Simulation summary

r2SCAN gives La2MnAgN (space group No. 123) a net magnetization of 0.0 Bohr magnetons per atom.
r2SCAN gives Sr2Cu3AgSb4 (space group No. 115) a CIE 1976 lightness of 69, a CIELAB a* (+ red, − green) of -2, a b* of -7 and a metric chroma C*ab of 8.
r2SCAN gives LaAg3Ti4O12 (space group No. 204) a rigidity modulus of 90.2 GPa, a tensile modulus of 237 GPa, a Poisson ratio (ν) of 0.31, a ρ of 6.28 g/cm3, a modulus of hydrostatic compression of 209 GPa and a universal elastic anisotropy (AU) of 0.13.
r2SCAN predicts that VCrGa (space group No. 107) has an average electron effective mass of 4.00 m_e.
r2SCAN predicts that AgZn5Al6 (space group Cmmm) has a bandwidth of hyperbolic dispersion of 0.00 eV and a mean imaginary dielectric constant ε₂ due to interband transitions at wavelengths of 800 to 2500 nm of 36.
r2SCAN gives ScMgRhIn3 (space group No. 51) a bandwidth of hyperbolic dispersion of 0.00 eV and a mean imaginary dielectric constant ε₂ due to interband transitions at wavelengths of 800 to 2500 nm of 34.
r2SCAN+U+rVV10 predicts that Tl3CoBr5 (space group No. 140) has a hole eff. mass (ab plane) of 1.2 m_e and a m*h,∥c of 6.8 m_e.
r2SCAN predicts that FrHS2O6F2 (space group No. 15) has a dNN(H–O) of 1.20 Å, a dNN(S–O) of 1.43 Å, a dNN(S–F) of 1.59 Å and a dNN(Fr–O) of 3.20 Å.